Computed values

When a Mg_Ru^{0} center in monoclinic Mg3Y4Ru2 (P2/m) (36-atom cell) is calculated with r2SCAN meta-GGA, the mean radial shift ⟨Δr⟩ of the defect's first neighbours (negative if inward) is 0.140 angstrom and the largest displacement of a host atom is 0.360 angstrom. When a neutral Ti vacancy (6-fold site) in Ti3InN2 (P63/mmc) (48-atom cell) is calculated with r2SCAN meta-GGA, the mean radial shift ⟨Δr⟩ of the defect's first neighbours (negative if inward) is 0.073 angstrom and the largest displacement of a host atom is 0.091 angstrom. When a V_Ba^{0} center in rhombohedral ordered Ba0.5Sr0.5Zn (R3m) (28-atom cell) is calculated with r2SCAN meta-GGA, the mean radial shift ⟨Δr⟩ of the defect's first neighbours (negative if inward) is 0.002 angstrom and the largest displacement of a host atom is 0.090 angstrom. When a neutral Ba vacancy in Ba2ZnO2Cl2 (C2/m) (28-atom cell) is calculated with r2SCAN meta-GGA, the mean radial shift ⟨Δr⟩ of the defect's first neighbours (negative if inward) is 0.253 angstrom and the largest displacement of a host atom is 0.290 angstrom. When a V_F^{0} center in rhombohedral HgGeF6 (R-3) (32-atom cell) is calculated with r2SCAN meta-GGA, the mean radial shift ⟨Δr⟩ of the defect's first neighbours (negative if inward) is 0.395 angstrom and the largest displacement of a host atom is 0.681 angstrom. We ran r2SCAN meta-GGA on a Sc_Cu^{0} center in rhombohedral Sc4Pd2CuIn (R-3m) (32-atom cell) and found that its mean radial shift ⟨Δr⟩ of the defect's first neighbours (negative if inward) is 0.161 angstrom and its largest displacement of a host atom is 0.202 angstrom. We ran r2SCAN meta-GGA on a Mg_Cd^{0} center (site 1 of 3) in tetragonal ordered Mg0.125Cd0.75Zn0.125S (P-42m) (32-atom cell) and found that its mean radial shift ⟨Δr⟩ of the defect's first neighbours (negative if inward) is -0.082 angstrom and its largest displacement of a host atom is 0.083 angstrom. We ran r2SCAN meta-GGA on a neutral Ir vacancy (next to 11 Ir and 1 Pt) in Ir8Pt (I4/mmm) (27-atom cell) and found that its mean radial shift ⟨Δr⟩ of the defect's first neighbours (negative if inward) is -0.050 angstrom and its largest displacement of a host atom is 0.078 angstrom.